La2RuSe [P4/mmm] by r²SCAN (remark: doubtful) -> average electron speed at the Fermi level 3.240 10⁵ m/s
VWTaRu [F-43m] by PBEsol (remark: doubtful) -> average electron speed at the Fermi level 3.128 10⁵ m/s
ZrZnSb2 [Amm2] by MS-PBEl (remark: doubtful) -> average electron speed at the Fermi level 5.446 10⁵ m/s
CuGaSe2 [P3m1], fixed CuInSe2 cell by LDA (remark: doubtful) -> average electron speed at the Fermi level 2.501 10⁵ m/s
Sc2RuPd [P4/mmm], fixed Sc2RuNi cell by BEEF-vdW (remark: doubtful) -> average electron speed at the Fermi level 4.772 10⁵ m/s
SnAs [P63/mmc] by WC (remark: doubtful) -> average electron speed at the Fermi level 9.056 10⁵ m/s
L12 TiPt3 [Pm-3m] by HSE06 -> average electron speed at the Fermi level 3.543 10⁵ m/s
W2RuAl [Cmmm] by PBEsol (remark: doubtful) -> average electron speed at the Fermi level 3.778 10⁵ m/s
Cd2Zn [C2/m] by mTASK (remark: doubtful) -> average electron speed at the Fermi level 15.02 10⁵ m/s
BaSrAu2 [P4/mmm] by r²SCAN (remark: doubtful) -> average electron speed at the Fermi level 4.705 10⁵ m/s
In2AgZn [P4mm] by r²SCAN+SOC (remark: doubtful) -> average electron speed at the Fermi level 11.05 10⁵ m/s
Ca3Mg [Pm-3m] by PBEsol (remark: doubtful) -> average electron speed at the Fermi level 3.108 10⁵ m/s
ScPt2In [P4/mmm] by PBEsol+SOC (remark: doubtful) -> average electron speed at the Fermi level 5.424 10⁵ m/s
HfTaInAl [P4mm] by LDA (remark: doubtful) -> average electron speed at the Fermi level 4.124 10⁵ m/s
Ba2AuCu [P4/mmm] by HSE06 (remark: doubtful) -> average electron speed at the Fermi level 4.906 10⁵ m/s
CaGe [Cmcm] by PBEsol+D3 (remark: doubtful) -> average electron speed at the Fermi level 3.770 10⁵ m/s
MgCu2Zn [P4/mmm] by TM (remark: doubtful) -> average electron speed at the Fermi level 11.58 10⁵ m/s
Ba2GaAl [R3m] by r²SCAN+D3(BJ) (remark: doubtful) -> average electron speed at the Fermi level 2.573 10⁵ m/s
W2RuNi [Pmm2] by r²SCAN -> average electron speed at the Fermi level 3.631 10⁵ m/s
Ga [Cmcm], under 12 GPa pressure by LDA+SOC (remark: doubtful) -> average electron speed at the Fermi level 15.49 10⁵ m/s
AgIn [Cmcm] by r²SCAN (remark: doubtful) -> average electron speed at the Fermi level 10.85 10⁵ m/s
CaSn2As [P4/mmm] by LAK (remark: doubtful) -> average electron speed at the Fermi level 8.444 10⁵ m/s
LaCu [R-3m], on the lattice of SrCu by r²SCAN (remark: doubtful) -> average electron speed at the Fermi level 2.699 10⁵ m/s, intraband plasma frequency ωp (isotropic average) 2.569 eV, Drude ħω_p (ab-plane component) 2.848 eV
ZrGa2 [P6/mmm] by r²SCAN+SOC (remark: doubtful) -> average electron speed at the Fermi level 4.741 10⁵ m/s